First-principles data

Hf2Se8TaTi (No. 10)
functional: r2SCAN+D3(BJ)
compression modulus: 37 GPa

AuCo2Sc4 (No. 166), (0001) face, slab thickness = 14.2 Å
functional: DFT (LDA)
remark: doubtful: it includes the strain energy of another functional's geometry
surface energy σ: 1.40 J/m²

h-gallium monotelluride, Mn_Te center, substitution level 1/16
functional: HSE06+D3(BJ)
calculated occupied-unoccupied gap: 0.195 eV
net spin magnetization integrated over the cell: 3 Bohr magnetons
maximum spin magnetic moment on a single atom: 4.137 Bohr magnetons

TiTaMo2Co12 (P-6m2)
functional: optB86b-vdW
mean density of states in a window of roughly ±0.4 eV centred on E_F: 1.014 states/eV per atom

Br3CsPd (No. 15), (110) face, slab thickness = 12.7 Å
functional: PET-OMAD-S (machine-learned potential)
surface energy σ: 0.09 J/m²

F5K2Ti (No. 71), (100) face, slab thickness = 8.0 Å
functional: DFT-r2SCAN
net magnetization: 0.12 μ_B/atom

BaY4In5 (P4/mmm), (110) surface, 8.0 Å film
functional: PET-MAD-S 1.6 (machine-learned potential)
surface energy σ: 0.83 J/m²

GaNiPu (No. 157), Ca_Pu center, substitution level 1/9
functional: rVV10
remark: not the ground state; doubtful: it includes the strain energy of another functional's geometry
substitution energy E_sub: 0.14 eV

N2Ti5V3 (No. 139)
functional: DFT-r2SCAN
formation enthalpy: -0.75 eV atom⁻¹

GaAl4As5 (I-4m2), (100) surface, 8.0 Å film
functional: DFT-PBEsol
conduction band minimum below the vacuum level: 4.29 eV

Ti4Co3IrAs4 (P-43m)
functional: DFT-HSE06
calculated band gap: 1.37 eV

BaGa2Ge2 (No. 164)
functional: DFT-PBEsol
formation enthalpy: -0.35 eV atom⁻¹